Computed values

Cs2TaSI5 (I4mm, no. 107) was studied in HSE06, where its energy of formation equals -1.23 eV per atom.
HfV3N4 (Pmm2) was studied in HSE06, where its density of states within about 0.2 eV of the Fermi level equals 0.356 states/eV per atom.
Within LDA, ordered YAs0.75Sb0.25 (Cmmm, no. 65) is found to have a volume of 24.4 Å³ per atom.
Within r2SCAN, Ag2GeTe3 (Imm2) is found to have an energy of formation of -0.09 eV per atom.
ordered LaNiGe0.5Si0.5 (P-6m2, no. 187) was studied in PET-OMat-S (machine-learned potential) (remark: without LO-TO splitting), where its top optical phonon equals 294 cm⁻¹.
Ag3SeO4F (P-43m, no. 215) was studied in SevenNet-0 (machine-learned potential), where its lowest optical phonon at the zone centre (negative if imaginary) equals 33.59 cm⁻¹.
Within PBEsol, Cs2TiF4Cl2 (C2/m, no. 12) is found to have a computed band gap of 3.42 eV.
RbIrS2 (R-3m, no. 166) was studied in GW (G0W0@r2SCAN), where its computed smallest direct gap equals 2.257 eV.